Calculated properties

hydrogen-terminated germanium (111) with one Ge-H bond per top-layer atom, etch step (*Ge)GeBr3 + HCl(g) → *GeH + GeBr3Cl(g) (HCl breaking the last Ge-Ge back bond), periodic slab with a lateral area of 1.25 nm² / r²SCAN+rVV10 / interatomic distance between the newly bonded Ge and H atoms in the product: 1.54 Å